* FeCrSb4 (space group P2/m, #10), (110) slab, 5.5 Å thick film: PBEsol calculated band gap 0.00 eV
* Au3Ge2 (space group P-1, #2), (100) slab, 4.9 Å thick film: BEEF-vdW calculated band gap 0.00 eV
* In2BiLaO6 (space group Pmn21, #31): r2SCAN0 calculated band gap 5.09 eV
* Lu2ScHfN4 (space group Cmmm): HSE06 calculated band gap 0.00 eV
* Mo3TaC2N2 (space group P-6m2, #187), (11-20) slab, 5.8 Å thick film: HSE06 calculated band gap 0.00 eV
* AlGaInN2P (space group C2, #5): mBEEF calculated band gap 0.00 eV
* PbLi2Rb2O4 (space group C2/m, #12), (010) slab, 3.4 Å thick film: HSE06 calculated band gap 2.93 eV
* VTi2HfSe8 (space group P2/m, #10): HSE06+D3(BJ) calculated band gap 0.00 eV